Computed values

SiO2/Si(110), Si dangling bond (backed by three Si, a centre of the Pb family) near the interface, 0.8 Å deep in Si, measured from interface 2 / TASK (remark: one site in one model; one charge is only metastable; the same calculation in HSE06 failed its lab check) / defect level (+1/0) above EV of silicon: -0.07 eV / defect level (0/-1) above EV of silicon: 1.03 eV